Formula; Space group; System; Functional; Highest power factor over relaxation time (300 K) [×10¹⁰ W/(m K² s)]; Highest power factor over relaxation time (600 K) [×10¹⁰ W/(m K² s)]; Highest power factor over relaxation time (900 K) [×10¹⁰ W/(m K² s)]
Ba3ZnON2; P4/mmm; electrons; HSE06 + spin-orbit coupling; 7.7; 21; 41